Calculated properties

HSE06 gives Y2PTe (11-20) (space group P63/mmc, hexagonal) (8.1 Å film) a density of states within about 0.2 eV of the Fermi level of 0.420 states/eV per atom. HSE12s gives the (110) surface plane of zircon-type gadolinium chromate(V) (5.1 Å film) a largest spin moment on one atom of 6.943 μB. HSE06 gives a slab cut parallel to the (010) plane of NbHf3VC5 (about 9 Å thick (on the ordered crystal's own axes)) a density of states within about 0.2 eV of the Fermi level of 0.144 states/eV per atom. HSE06 predicts that the (100) surface of Ni5In (space group Cmmm) (5.5 Å film) has a density of states within about 0.2 eV of the Fermi level of 0.269 states/eV per atom, a spin polarisation near the Fermi level of 13.65 % and a largest spin moment on one atom of 1.049 μB. PBEsol predicts that HgCoC4N4S4 (space group C2) (remark: doubtful: it relaxed to a cell whose proportions differ from the given one's by over 8%) has a largest spin moment on one atom of 2.267 μB. r2SCAN predicts that Pd3Co5 (11-20) (space group P3m1, trigonal) (3.9 Å film) has a surface energy of 2.04 J/m2. PBEsol predicts that Ga2Ni2Sr (100) (space group P4/nmm, tetragonal) (4.2 Å film) has a work function of 2.38 eV. r2SCAN predicts that K6AsBi (space group P-6m2, hexagonal) has a formation energy of -0.48 eV/atom.